Computed values

DFT (PBEsol) gives the band of the antisymmetric B-Cl stretch of Cl bonded to B (mixed with the skeletal bend at B bonded to two Cl and O; one mode per cell) at the reacting site after the step O-H* + BCl3 → O-BCl2* + HCl on α-cristobalite SiO₂(101) slab bearing 4.9 single silanols (≡Si-OH) per square nanometer of surface (1.6 nm² cell) (remark: not checked against measurements; the product may have lower forms) an out-of-plane IR intensity per cell of 20 km/mol.